- ZnMnTe2 (R-3m): PBEsol volume 22.1 Å³ per atom
- PdIrMn2 (C2/m), +2% (001) biaxial strain: MACE-MPA-0 (machine-learned potential) volume 14.8 Å³ per atom